Computed values

isolated Mn_ad on Ru(0001) (biaxial tension, ε = 1.5%)
functional: transition-state theory on RPBE with r2SCAN+rVV10's prefactor
remark: not checked against measurements; only a scale, as the barrier is under 3 kT
per-path rate constant for hopping in the lowest-barrier direction at 400 °C: 1.2e+11 s⁻¹

a single Fe adatom on bare AlN(10-10)
functional: transition-state theory on rev-vdW-DF2 with r2SCAN+rVV10's prefactor
remark: the same calculation in r2SCAN+rVV10 missed its lab check on barriers
per-path rate constant for hopping in the lowest-barrier direction at 25 °C: 7.2e+08 s⁻¹
per-path rate constant for hopping in the lowest-barrier direction at 100 °C: 3.7e+09 s⁻¹
per-path rate constant for hopping in the lowest-barrier direction at 250 °C: 2.4e+10 s⁻¹
per-path rate constant for hopping in the lowest-barrier direction at 400 °C: 6.9e+10 s⁻¹

single indium adatom supported on monolayer SnS2 in the 1T phase
functional: transition-state theory on r2SCAN+rVV10
remark: this method missed its lab check on barriers; may depend on the cell and k-mesh
per-path rate constant for hopping in the lowest-barrier direction at 25 °C: 8.6e+09 s⁻¹
per-path rate constant for hopping in the lowest-barrier direction at 100 °C: 2.3e+10 s⁻¹

a single Y adatom on Cu(100)
functional: transition-state theory on r2SCAN+rVV10
remark: this method missed its lab check on barriers
per-path rate constant for hopping in the lowest-barrier direction at 25 °C: 4.4e+07 s⁻¹
per-path rate constant for hopping in the lowest-barrier direction at 100 °C: 3.7e+08 s⁻¹
per-path rate constant for hopping in the lowest-barrier direction at 250 °C: 4.3e+09 s⁻¹
per-path rate constant for hopping in the lowest-barrier direction at 400 °C: 1.6e+10 s⁻¹

isolated Ta atom adsorbed on diamond(111) capped by a full monolayer of H, one per top C atom
functional: transition-state theory on r2SCAN+rVV10
remark: this method missed its lab check on barriers; the prefactor is assumed, and may be tenfold off; only a scale, as the barrier is under 3 kT
per-path rate constant for hopping in the lowest-barrier direction at 25 °C: 1.5e+12 s⁻¹
per-path rate constant for hopping in the lowest-barrier direction at 100 °C: 2.5e+12 s⁻¹
per-path rate constant for hopping in the lowest-barrier direction at 250 °C: 4.8e+12 s⁻¹
per-path rate constant for hopping in the lowest-barrier direction at 400 °C: 7.4e+12 s⁻¹

a single Rh adatom on Ag(111)
functional: transition-state theory on PBEsol with r2SCAN+rVV10's prefactor
remark: the same calculation in r2SCAN+rVV10 missed its lab check on barriers; only a scale, as the barrier is under 3 kT
per-path rate constant for hopping in the lowest-barrier direction at 25 °C: 2.7e+11 s⁻¹
per-path rate constant for hopping in the lowest-barrier direction at 100 °C: 4e+11 s⁻¹
per-path rate constant for hopping in the lowest-barrier direction at 250 °C: 6.2e+11 s⁻¹
per-path rate constant for hopping in the lowest-barrier direction at 400 °C: 7.9e+11 s⁻¹

single Ta atom adsorbed on Os(0001)
functional: transition-state theory on PBEsol with r2SCAN+rVV10's prefactor
remark: the same calculation in r2SCAN+rVV10 missed its lab check on barriers
per-path rate constant for hopping in the lowest-barrier direction at 25 °C: 300 s⁻¹
per-path rate constant for hopping in the lowest-barrier direction at 100 °C: 29000 s⁻¹
per-path rate constant for hopping in the lowest-barrier direction at 250 °C: 5.3e+06 s⁻¹
per-path rate constant for hopping in the lowest-barrier direction at 400 °C: 9.6e+07 s⁻¹

a single Cu adatom on Mo(110) with Au in a quarter of its top layer
functional: transition-state theory on RPBE
remark: not checked against measurements; the added element's arrangement is assumed; the prefactor is assumed, and may be tenfold off
per-path rate constant for hopping in the lowest-barrier direction at 25 °C: 18000 s⁻¹
per-path rate constant for hopping in the lowest-barrier direction at 100 °C: 1.2e+06 s⁻¹
per-path rate constant for hopping in the lowest-barrier direction at 250 °C: 1.5e+08 s⁻¹
per-path rate constant for hopping in the lowest-barrier direction at 400 °C: 2.3e+09 s⁻¹

adsorbed Au monomer on compressively strained Pt(111) (3%, biaxial)
functional: transition-state theory on PBEsol
remark: not checked against measurements; the adatom is partly embedded, or the surface buckles under it; probably depends on the cell's size; the prefactor is assumed, and may be tenfold off; only a scale, as the barrier is under 3 kT
per-path rate constant for hopping in the lowest-barrier direction at 400 °C: 1e+12 s⁻¹

a single Au adatom on bare InP(110)
functional: transition-state theory on rev-vdW-DF2 with r2SCAN+rVV10's prefactor
remark: the same calculation in r2SCAN+rVV10 missed its lab check on barriers; only a scale, as the barrier is under 3 kT
per-path rate constant for hopping in the lowest-barrier direction at 250 °C: 9.4e+10 s⁻¹
per-path rate constant for hopping in the lowest-barrier direction at 400 °C: 1.7e+11 s⁻¹

single Mg atom adsorbed on W(211)
functional: transition-state theory on r2SCAN+rVV10 with PBEsol's prefactor
remark: this method missed its lab check on barriers; the program warned about an electronic state; the slab's magnetism may be an artefact
per-path rate constant for hopping in the lowest-barrier direction at 25 °C: 2.4e+08 s⁻¹
per-path rate constant for hopping in the lowest-barrier direction at 100 °C: 1.6e+09 s⁻¹
per-path rate constant for hopping in the lowest-barrier direction at 250 °C: 1.4e+10 s⁻¹
per-path rate constant for hopping in the lowest-barrier direction at 400 °C: 4.7e+10 s⁻¹

a single Cu adatom on Al(111) with Ag in a quarter of its top layer
functional: transition-state theory on RPBE with r2SCAN+rVV10's prefactor
remark: not checked against measurements; the added element's arrangement is assumed
per-path rate constant for hopping in the lowest-barrier direction at 25 °C: 1.6e+07 s⁻¹
per-path rate constant for hopping in the lowest-barrier direction at 100 °C: 1.8e+08 s⁻¹
per-path rate constant for hopping in the lowest-barrier direction at 250 °C: 2.8e+09 s⁻¹
per-path rate constant for hopping in the lowest-barrier direction at 400 °C: 1.3e+10 s⁻¹